Calculated properties

1. K8Na3Tl13 intermetallic (#166): PET-OMat-S (machine-learned potential) second-order elastic constant C44 8.83 GPa, VRH Poisson's ratio 0.286